formula  space group  theory  hole mass (harmonic mean over directions) [m_e]
ScGa$_3$O$_6$  R3  GGA-PBE  1.937